{"formula": "tetragonal Ta₃W₂ intermetallic", "sg": "No. 139", "xc": "HSE06", "lowest optical phonon frequency at Γ (imaginary shown as negative) [cm^-1]": 62.60}